| formula | space group | system | method | ionization potential (IP) [eV] |
|---|---|---|---|---|
| sodium tetrafluoroberyllate(010) surface | Ama2, No. 40 | - | r²SCAN | 8.50 |
| Ge3P4 | Pnma | (100) surface | r²SCAN | 5.50 |
| arsenic triselenide(100) surface | C2/m, No. 12 | - | r2SCAN+rVV10 | 5.29 |
| Cu2Si2O5(110) surface | I4/mmm, No. 139 | - | r2SCAN+U | 6.05 |